Simulation summary

We ran r²SCAN on orthorhombic Mo3Na4O10Cl2 (Fmm2, #42) and found that its magnetic moment per atom is 0.0 μB/atom. When orthorhombic InBaKSb2 (Ima2, #46) is calculated with HSE, the magnetic moment per atom is 0.0 μB/atom. When orthorhombic BeCu2Li3 (Pmm2, #25) is calculated with r²SCAN, the magnetic moment per atom is 0.0 μB/atom. When orthorhombic HfKF5 (Pnma, #62) is calculated with r²SCAN, the magnetic moment per atom is 0.0 μB/atom. We ran r2SCAN+rVV10 on tetragonal thallium(I) metaphosphate (TlPO3) (P-42_1c, #114) and found that its magnetic moment per atom is 0.0 μB/atom. When orthorhombic BeIr2LuB (Cmcm, #63) is calculated with r²SCAN, the magnetic moment per atom is 0.0 μB/atom. When hexagonal Ga2InNi3 (P6/mmm, #191) is calculated with r²SCAN, the magnetic moment per atom is 0.0 μB/atom. We ran r2SCAN+rVV10 on SbTe2 (P-3m1) and found that its magnetic moment per atom is 0.0 μB/atom. When CaNiAs (P63/mmc) is calculated with GGA-PBEsol, the magnetic moment per atom is 0.0 μB/atom. We ran r²SCAN on LiPbF3 (R3m) and found that its magnetic moment per atom is 0.0 μB/atom. We ran r²SCAN on orthorhombic In2Na (Imma, #74) and found that its magnetic moment per atom is 0.0 μB/atom. We ran vdW-DF-cx on orthorhombic YGe3 (Cmcm, #63) and found that its magnetic moment per atom is 0.0 μB/atom. We ran r²SCAN on SrIrIn5 (P4/mmm) and found that its magnetic moment per atom is 0.0 μB/atom. We ran rev-vdW-DF2 on chalcopyrite BeCN2 and found that its magnetic moment per atom is 0.0 μB/atom. We ran GGA-PBEsol on rhombohedral ZnCu2Ba (R-3m, #166) and found that its magnetic moment per atom is 0.0 μB/atom. When 1T-zirconium(IV) selenide (P-3m1, #164) is calculated with r²SCAN, the magnetic moment per atom is 0.0 μB/atom.